{"compound": "cubic MnTiF₆", "space_group": "Fm-3m, No. 225", "method": "HSE06 hybrid DFT", "volume [Å³/atom]": 16}
{"compound": "monoclinic V₂WSi₃Ge₃", "space_group": "C2, No. 5", "method": "r2SCAN meta-GGA", "calculated band gap [eV]": 0.0}
{"compound": "CuBiHfS4", "space_group": "Imma", "system": "Zr substituting for Hf, 1 in 4", "method": "MACE-MPA-0 (machine-learned potential)", "substitution energy [eV]": 0.1}
{"compound": "monoclinic La₃Cu₃Al", "space_group": "P2₁/m, No. 11", "system": "neutral copper vacancy (9-fold site), supercell size: 28 atoms, reference: pure elements", "method": "MACE-MPA-0 (machine-learned potential)", "defect formation energy [eV]": 0.8}